Simulation summary

compound  space group  system  theory  result
MnIrSi  Pnma  (201)-oriented surface  DFT-r2SCAN  work function Φ 4.48 eV
SrLaMgRuO6  Pc  (111) surface  DFT-r2SCAN  γ_surf 1.41 J/m²
Ga₄GeSb₂Te  I-42m  -  r2SCAN+rVV10  LTC in the direction of easiest heat flow at room temperature from the phonon Boltzmann equation at the r2SCAN level 14.04 W/(m·K)
GeF₂ (germanium difluoride)  P2₁2₁2₁  -  HSE06 with spin-orbit coupling  difference between the direct and fundamental band gaps (HSE06+SOC) 0.37 eV; Eg(HSE06) − Eg(HSE06+SOC) 0.03 eV